Calculated properties

Compound  Symmetry  Functional  Result
triclinic Gd<sub>3</sub>CuO<sub>6</sub>  P-1, no. 2  HSE  computed E<sub>g</sub> 2.2 eV
orthorhombic Ba<sub>3</sub>Ge<sub>4</sub>  Cmmm, no. 65  r²SCAN  heat of formation -0.7 eV/atom